At the r2SCAN+rVV10 level, Ni12GaTe20Cl3 (C2/m) shows an E_exf per unit area of 9.2 meV/Å².
According to r2SCAN+rVV10, Hg14 Ra21 Sb4 (Fmmm, No. 69) has an E_exf per unit area of 44.3 meV/Å² and an exfoliation energy per unit area without the van der Waals term of 35.8 meV/Å².